DFT results

formula, space group, system, theory, atomic volume [Å3/atom]
MoSnO4, P213, -1.5% (001) biaxial strain, r²SCAN, 16.0